DFT results

## MoS$_4$Zr [P$\bar{6}$m2, hexagonal], point defect $\mathrm{V_{S}}$[0] (next to 3 Mo), 24-atom cell, chemical potentials of the pure elements
PBE+D3(BJ) results
defect formation energy: 3.69 eV

## C$_3$Ta$_2$Zr [P$\bar{3}$m1, trigonal], point defect $\mathrm{V_{C}}$[0] (next to 3 Ta and 3 Zr), 24-atom cell, chemical potentials of the pure elements
DFT (PBE) results
defect formation energy: 1.06 eV

## CaS [I4/mmm, tetragonal], point defect $\mathrm{V_{S}}$[0], in-plane strain: -1.5% biaxial, plane: (001), cell size: 32 atoms, μ_Ca at the Ca-rich limit
DFT (PBEsol) results
remark: doubtful: it includes the strain energy of another functional's geometry
defect formation energy: 0.44 eV

## beta-Li$_3$O$_4$P, point defect $\mathrm{V_{O}}$[0] (site 1 of 3), 32-atom cell, chemical potentials of the pure elements
MACE-MPA-0+D3(BJ) (machine-learned potential) results
defect formation energy: 5.79 eV

## InGaZnO4 [R3m], neutral In vacancy, 28-atom cell, from the pure elements
MACE-MPA-0+D3(BJ) (machine-learned potential) results
defect formation energy: 8.25 eV

## N$_2$ScTa [P6$_3$/mmc, hexagonal], point defect $\mathrm{V_{N}}$[0], 32-atom cell, chemical potentials of the pure elements
DFT (PBE) results
defect formation energy: 3.96 eV

## C$_3$NbTa$_2$ [P$\bar{3}$m1, trigonal], point defect $\mathrm{V_{C}}$[0] (next to 3 Nb and 3 Ta), 24-atom cell, chemical potentials of the pure elements
r2SCAN meta-GGA results
defect formation energy: 0.74 eV

## LaYTa2O8 [C2], neutral Ta vacancy (site 1 of 2), 24-atom cell, from the pure elements
DFT (PBEsol) results
defect formation energy: 17.14 eV